1. Ni in #229: MACE-MPA-0 (machine-learned potential) energy relative to the face-centred cubic (fcc) structure 85.15 meV/atom